Simulation summary

| Crystal | Space group | Method | Bulk modulus B0 [GPa] | measured |
|---|---|---|---|---|
| half-Heusler FeSbTa | - | PBE+U | 177 | - |
| AlPN2 | P-6m2 | PBE+D3(BJ) | 101 | - |
| beta-tin-type InSb | I-4m2 | PET-OMat-S (machine-learned potential) | 50 | InSb (F-43m): bulk modulus 46.2 GPa |
| ordered Sn0.625Ge0.125Si0.25 | Cm | PET-OMat-S (machine-learned potential) | 44 | - |
| SnSi4Ge5 | Cm | PET-OMat-S (machine-learned potential) | 64 | - |
| Au2CuSn3 | P6_3/mcm | PBE | 74 | - |
| Al3SbAs2 | I-4m2 | PET-MAD-S 1.6 (machine-learned potential) | 61 | - |
| AsKSn | P6_3mc | PBEsol | 28 | - |
| CoFePd | P3m1 | MACE-MPA-0 (machine-learned potential) | 155 | - |
| InGaAlP3 | P3m1 | PBE | 71 | - |
| LiMgSb | P4/nmm | r2SCAN | 43 | - |
| bcc Fe | - | PBEsol | 229 | bulk modulus 160 GPa (approximate) |
| Al5Co | R-3c | LDA | 125 | - |
| r-BN | R3m | r²SCAN+rVV10 | 146 | bulk modulus 33.4 GPa (rhombohedral, energy-dispersive XRD) |
| rocksalt TeZn | Fm-3m | PET-OMat-S (machine-learned potential) | 57 | TeZn (cubic ZnS type, F-43m): bulk modulus 51 GPa (mean cation polyhedral modulus, equals crystal's by symmetry) |
| IrO5W | Amm2 | MACE-MPA-0 (machine-learned potential) | 159 | - |